DFT results

PBEsol gives a V_{Sb}^{0} center (site 2 of 3) in Al6 As2 P1 Sb3 in P3m1 (48-atom simulation cell) (remark: doubtful: the moment doesn't fit the electron count, so bands are partly filled on this k-mesh) a M_tot per cell of 0.727 μB and a max. atomic spin moment ms of 0.065 μB.